First-principles data

HfRuGa2 (space group Cmcm, No. 63) by r2SCAN => cell volume per atom 16 Å³/atom
SrPbPCl (space group Pmm2) by rVV10 => cell volume per atom 39 Å³/atom
BaNiCl6 (space group R-3m, No. 166), at 1 gigapascals by r2SCAN => cell volume per atom 24 Å³/atom
YTaN2O (space group Pmc2_1, No. 26) by r2SCAN => cell volume per atom 13 Å³/atom
ZrNb2MoS8 (space group Imm2, No. 44) by rev-vdW-DF2 => cell volume per atom 20 Å³/atom
Mg3RhO6 (space group R-3) by PBEsol => cell volume per atom 11 Å³/atom
Sc5Ge3 (space group P6_3/mcm, No. 193), (0001) biaxial strain, ε = +1.5% by PET-OMAD-S (machine-learned potential) => cell volume per atom 20 Å³/atom
Zn2Al (space group Immm) by PBEsol => cell volume per atom 15 Å³/atom